{"formula": "Fe2Al", "sg": "P-3m1", "xc": "LAK", "magnetic moment [μB per atom]": 1.7}